α-cristobalite SiO2(101) surface with 4.9 single silanol groups per nm², surface O atom (bonded to H and Si, and to Sc of the adsorbate; 0.2 Å above the adsorbate-free surface's top heavy atom) beside intact adsorbed ScCp3, coverage 0.61 per nm² | PBEsol ΔSCF on r²SCAN+rVV10 geometries (remark: its lab check passed, but had no case like this; partly dissociated, with a bond stretched by over 18%) | core-level O 1s binding energy (from the vacuum level of the adsorbate-free surface, calibrated to one measured line) 538.83 eV | core-level O 1s binding-energy shift (relative to the substrate's own line) 0.89 eV
amorphous HfO2 bearing 6.7 OH groups per square nanometer, O atom (bonded to H and C, and to Hf of the surface) of intact adsorbed EtOH, coverage 0.84 per nm² | r²SCAN ΔSCF on r²SCAN+rVV10 geometries (remark: its lab check passed, but had no case like this; one small patch, and a learned potential made the glass) | core-level O 1s binding energy (from the vacuum level of the adsorbate-free surface, calibrated to one measured line) 538.05 eV | core-level O 1s binding-energy shift (relative to the substrate's own line) 3.70 eV | initial-state part of the O 1s shift (relative to the substrate's own line) 2.22 eV | final-state (screening) part of the O 1s shift (relative to the substrate's own line) 1.48 eV
amorphous InGaZnO4 bearing 6.9 OH groups per square nanometer, surface O atom (bonded to Ga and In, and to Zn of the adsorbate; 0.4 Å below the adsorbate-free surface's top heavy atom) beside the adsorbed product of the step O-H* + ZnEt2 → O-ZnEt* + C2H6, coverage 0.86 per nm² | HSE06 ΔSCF on r²SCAN+rVV10 geometries (remark: its lab check passed, but had no case like this; one small patch, and a learned potential made the glass; the surface is metastable, as it has a lower form; the product may have lower forms) | core-level O 1s binding energy (from the vacuum level of the adsorbate-free surface, calibrated to one measured line) 535.15 eV | core-level O 1s binding-energy shift (relative to the substrate's own line) 0.61 eV
Ir(111)-(2×2) with 0.25 ML of O in fcc sites, O atom (bonded to O, and to 2 Ir of the surface) of intact adsorbed O2, coverage 0.98 per nm² | PBEsol ΔSCF on r²SCAN+rVV10 geometries | core-level O 1s binding energy (from the Fermi level, calibrated to one measured line) 531.58 eV
(1-102) face of alpha-phase Al2O3, hydroxylated to 4.1 terminally bound and 4.1 bridge-bonded OH per nm², surface O atom (bonded to H and 3 Al; donating an H bond to O; 1.3 Å below the surface's top heavy atom; one of 5 alike) | HSE06 ΔSCF on r²SCAN+rVV10 geometries | core-level O 1s binding energy (from the vacuum level, calibrated to one measured line) 537.20 eV | core-level O 1s binding-energy shift (relative to the substrate's own line) 1.44 eV
TiN(111) slab capped by a complete O plane in place of the next N plane, with one O–H bond per three capping O atoms, O atom (bonded to H and C; accepting an H bond from O, donating an H bond to O) of intact adsorbed hexafluoroacetylacetone (enol), coverage 1.08 per nm² | PBEsol ΔSCF on r²SCAN+rVV10 geometries (remark: its lab check passed, but had no case like this; an idealized termination; a bond of the surface opens) | core-level O 1s binding energy (from the Fermi level, calibrated to one measured line) 533.50 eV
dimerized (100) surface of Si0.5Ge0.5 with (2×1) periodicity and one hydrogen atom adsorbed on each dimer atom, O atom (bonded to 2 O) of intact adsorbed O3, coverage 0.82 per nm² | PBEsol ΔSCF on r²SCAN+rVV10 geometries (remark: one random arrangement of the alloy; at best metastable, as a reacted form is lower; a bond of the surface opens; less sure, as electrons probably drifted into a level that the hole pulls down) | core-level O 1s binding energy (from the vacuum level of the adsorbate-free surface, calibrated to one measured line) 538.13 eV
bare, unpassivated (-111) surface of the monoclinic polymorph of ZrO2, O atom (bonded to C, and to Zr of the surface; O-C 1.27 Å, O-surface Zr 2.20 Å) of intact adsorbed Mo(CO)6, coverage 0.75 per nm² | PBEsol ΔSCF on r²SCAN+rVV10 geometries (remark: its lab check passed, but had no case like this) | core-level O 1s binding energy (from the vacuum level of the adsorbate-free surface, calibrated to one measured line) 536.29 eV | core-level O 1s binding-energy shift (relative to the substrate's own line) 0.95 eV